First-principles data

| compound | space group | case | functional | remark | result |
|---|---|---|---|---|---|
| trigonal Nb2TaN3 | No. 164 | Zr dopant on a Nb site (site 1 of 2), substituted fraction x = 1/16 | r2SCAN | - | length of lattice vector a 2.971 Å; lattice parameter c 16.77 Å; avg. dopant–NN distance (6 neighbors) 2.256 Å; lattice volume change on a per-atom basis 0.454 % |
| tetragonal CoCu2Sr2O2Se2 (100) surface | No. 139 | 3.9 Å thick film | PBEsol | - | total magnetic moment per atom 0.3 μB/atom |
| gamma′-AlNi3 | No. 221 | Pb dopant on a Ni site, doped with 4.17% lead | PBEsol+SOC | - | average DOS within approximately ±0.4 eV of the Fermi level 0.949 states/eV per atom; net spin magnetic moment per cell 0.942 μB; max. atomic spin moment ms 0.074 μB; largest magnitude of the atomic orbital moment μL 0.006 μB |
| orthorhombic WVTaSi6 (110) surface | No. 42 | 7.9 Å thick film | r2SCAN | - | average DOS within approximately ±0.2 eV of the Fermi level 0.440 states/eV per atom |
| AlInO2 | I4mm | - | rSCAN | - | InO–AlO mixing energy (I4/mmm endmembers as reference) -36.37 meV atom⁻¹ |
| trigonal CdAg3RbC6N6 | No. 149 | neutral Li in an interstitial position, supercell size: 34 atoms, reference: pure elements | rev-vdW-DF2 | doubtful: it includes the strain energy of another functional's geometry | formation energy -0.3 eV |
| CdSn3Zn2O6 | Cm | neutral O interstitial, 24-atom cell | optB86b-vdW | - | calculated largest spacing between adjacent energy levels near the Fermi level 1.522 eV; calculated energy separation between the highest filled and lowest empty states 1.522 eV |
| tetragonal Ti6C2N | No. 136 | - | HSE12s | - | average DOS within approximately ±0.4 eV of the Fermi level 0.431 states/eV per atom |
| rhombohedral HfSn2SiO6 | No. 146 | nanosheet, 1-layer | rMS-RPBEl | - | electron affinity 1.5 eV |
| tetragonal Ga5Fe | No. 140 | In dopant on a Ga site (2-fold site), substituted fraction x = 1/20 | PBEsol | - | length of lattice vector a 6.269 Å; lattice parameter c 9.650 Å; avg. dopant–NN distance (2 neighbors) 2.510 Å |
| tetragonal Pt9Ti2Ge | No. 123 | - | SCAN | doubtful: the average over energy may be far from the value at the Fermi level itself, and can even change the other way | average DOS within approximately ±0.4 eV of the Fermi level 0.561 states/eV per atom |
| cubic NbFeF6 | No. 225 | neutral Fe vacancy, periodic cell with 32 atoms | r2SCAN | - | average outward displacement of the defect's nearest neighbors 0.129 Å; maximum change in position of a host atom 0.129 Å |
| trigonal Sn2WTi7C4P2 | No. 156 | intermediate pair | PBEsol | - | average DOS within approximately ±0.4 eV of the Fermi level 0.393 states/eV per atom; pair binding energy (negative = bound) -0.106 eV |
| monoclinic Al2Te2BrI | No. 8 | P dopant on a Te site (site 1 of 2), substituted fraction x = 1/12 | PET-OMAD-S+D3(BJ) (machine-learned potential) | - | substitution energy 0.8 eV |
| cubic InRuBa2O6 | No. 225 | Cl dopant on an O site, substituted fraction x = 1/18 | HSE06 | not the ground state; doubtful | calculated largest spacing between adjacent energy levels near the Fermi level 1.425 eV |
| tetragonal Al2Zn4Ca | No. 139 | - | MACE-MPA-0 (machine-learned potential) | - | bulk modulus 54 GPa |